First-principles data

Cs2SnI6 (Fm-3m), -1% uniaxial strain along [111] by HSE06@PBE => calculated electronic band gap 0.94 eV
TiMgO3 (R3m, rhombohedral) by GW (G0W0@PBE) => calculated electronic band gap 3.29 eV; vs experiment: TiMgO3 (R-3): band gap = 3.7 eV (298 K)
ScYSi2O7 (C2, monoclinic), uniaxial strain ε = -1% along [100] by PBE+D3(BJ)-ATM => calculated electronic band gap 4.74 eV
Nb2S5 (C2/m) by DFT-PBEsol => calculated electronic band gap 0.00 eV
Ga2FeS4, nanosheet by DFT-PBEsol (remark: not the ground state) => calculated electronic band gap 0.00 eV
BN (F-43m) by GW (G0W0@PBE) => calculated electronic band gap 6.06 eV; vs experiment: band gap = 6.0 eV (cubic, uncertainty 0.5 eV, X-ray emission spectra)
TiPbI6 (R3, rhombohedral) by PBE0 => calculated electronic band gap 2.34 eV
cinnabar-type HgSe, (0001) plane strained biaxially by +2.25%, remaining dimensions unchanged by PBE+D3(BJ) => calculated electronic band gap 0.77 eV; vs experiment: unstrained HgSe (F-43m): band gap = 0.0 eV (zero-gap material)
ordered ZnSe0.5Te0.5 (P3m1, trigonal) by HSE06@PBE => calculated electronic band gap 1.46 eV; vs experiment: ZnSe0.5Te0.5 (alloy, F-43m): band gap = 2.3 eV
AsTe (Fm-3m, cubic), (111)-plane biaxial strain: +0.5% by DFT-r2SCAN => calculated electronic band gap 0.00 eV
Ga (Im-3m) by WC => calculated electronic band gap 0.00 eV; vs experiment: Ga (phase not stated): band gap = 0 eV (a metal, no gap)
GaInO3 (P6_3/mmc, hexagonal), (0001)-plane biaxial strain: -0.8% by PBE0@PBE => calculated electronic band gap 3.64 eV; vs experiment: unstrained GaInO3 (β-Ga2O3 type, C2/m): band gap = 3.3 eV (approximate)
SnS2O6 (Pa-3) by HSE06@PBE => calculated electronic band gap 3.86 eV
alpha-quartz-type GaAsO4, (0001) plane strained biaxially by +2%, remaining dimensions unchanged by HSE06@PBE => calculated electronic band gap 4.82 eV
BaSc2HfO6 (R32) by revPBE => calculated electronic band gap 2.99 eV
antifluorite K2O by GW (G0W0@LDA) => calculated electronic band gap 3.54 eV